Calculated properties

A complex of S at the N position and an Al vacancy in w-AlN (charge 0, spin 1, about Cs symmetry, nucleus: Al with 4 N at 1.88 to 1.89 Å, 1.88 Å from the atom with the most spin, mean of 2 alike) was studied in r²SCAN on HSE06 geometries, where its aluminum-27 nuclear quadrupole coupling eQV_zz/h equals 2.83 MHz and its local spin population from Voronoi analysis equals -0.003 electrons.
Within HSE06 hybrid DFT, Cr at the Al position in corundum (Al2O3) (charge -2, spin 5/2, about C3 symmetry, nucleus: Al with 6 O at 1.78 to 2.00 Å, 3.85 Å from the atom with the most spin, mean of 3 alike) is found to have an aluminum-27 nuclear quadrupole coupling eQV_zz/h of -6.08 MHz, an asymmetry of the EFG tensor of 0.46, a local spin population from Voronoi analysis of 0.002 electrons, a l = 0 projected spin population in the atom's PAW sphere of 0.001 electrons and a p-orbital spin population in the atom's PAW sphere of 0.001 electrons.